We ran a fit to the RPA's screening (on r2SCAN's bands) on Zn5O4F2 (Pnnm) and found that its inverse screening length is 1.39 Å⁻¹.
When As2 Ba2 Cd1 (Pnma) is calculated with a fit to the RPA's screening (on r2SCAN's bands), the inverse screening length is 1.14 Å⁻¹.
When cadmium germanium nitride (I-42d) is calculated with a fit to the RPA's screening (on r2SCAN's bands), the inverse screening length is 1.40 Å⁻¹.
We ran a fit to the RPA's screening (on r2SCAN's bands) on Bi1 Ca4 I5 (C2/m) and found that its inverse screening length is 1.14 Å⁻¹.
We ran a fit to the RPA's screening (on r2SCAN's bands) on chalcopyrite zinc germanium nitride and found that its inverse screening length is 1.43 Å⁻¹.
When Ag2 F2 S1 Se1 Sr2 (Pmma) is calculated with a fit to the RPA's screening (on r2SCAN's bands), the inverse screening length is 1.33 Å⁻¹.